Q: What does HISS give for C on O's site in alpha-Al2O3 (space group R-3c) (net spin 1 μB at charge +5 and 0 μB at charge +4, in a metastable form at charge +4) (remark: it has rearranged away from the named sites; one charge is never the lowest (negative U); the same atoms are lower as another defect; an unsure charge correction; such values missed their lab check)?
A: The energy released on relaxing charge state +5 from the equilibrium geometry of charge state +4 to its own is 2.27 eV, the mean number of phonons emitted (Huang–Rhys factor) on relaxing in charge state +5 from the charge +4 geometry is 42, the effective phonon energy ħΩ in charge state +5, along the +5/+4 configuration coordinate is 49 meV, the energy released on relaxing charge state +4 from the equilibrium geometry of charge state +5 to its own is 2.61 eV, the mean number of phonons emitted (Huang–Rhys factor) on relaxing in charge state +4 from the charge +5 geometry is 39 and the effective phonon energy ħΩ in charge state +4, along the +5/+4 configuration coordinate is 62 meV.

Task: estimate the DD-r2SCAN result for C on O's site in wurtzite ZnO (space group P63mc) (net spin 0 μB at charge +4 and 1 μB at charge +3) (remark: the same atoms are lower as another defect; one charge is never the lowest (negative U); an unsure charge correction; from an extrapolated curve; such values missed their lab check).
Answer: energy released on relaxing charge state +3 from the equilibrium geometry of charge state +4 to its own 1.08 eV and mean number of phonons emitted (Huang–Rhys factor) on relaxing in charge state +3 from the charge +4 geometry 57

Task: estimate the DFT (r2SCAN) result for a Ni-for-Ti substitution in anatase titanium dioxide (net spin 1 μB at charge -1 and 2 μB at charge -2) (remark: such values missed their lab check).
Answer: energy released on relaxing charge state -1 from the equilibrium geometry of charge state -2 to its own 0.97 eV, mean number of phonons emitted (Huang–Rhys factor) on relaxing in charge state -1 from the charge -2 geometry 16, effective phonon energy ħΩ in charge state -1, along the -1/-2 configuration coordinate 53 meV, energy released on relaxing charge state -2 from the equilibrium geometry of charge state -1 to its own 0.99 eV, mean number of phonons emitted (Huang–Rhys factor) on relaxing in charge state -2 from the charge -1 geometry 21 and effective phonon energy ħΩ in charge state -2, along the -1/-2 configuration coordinate 41 meV

Q: What does hybrid DFT (HSE06) give for the vacancy-F pair (V_{C}–F_{C}) in 4H-silicon carbide (on the quasi-cubic site of C and the quasi-cubic site of C, net spin 1 μB at charge +2 and 0 μB at charge +1, in a metastable form at charge +1) (remark: such values missed their lab check)?
A: The energy released on relaxing charge state +2 from the equilibrium geometry of charge state +1 to its own is 0.47 eV, the mean number of phonons emitted (Huang–Rhys factor) on relaxing in charge state +2 from the charge +1 geometry is 9.0, the effective phonon energy ħΩ in charge state +2, along the +2/+1 configuration coordinate is 46 meV, the energy released on relaxing charge state +1 from the equilibrium geometry of charge state +2 to its own is 0.51 eV, the mean number of phonons emitted (Huang–Rhys factor) on relaxing in charge state +1 from the charge +2 geometry is 8.9 and the effective phonon energy ħΩ in charge state +1, along the +2/+1 configuration coordinate is 52 meV.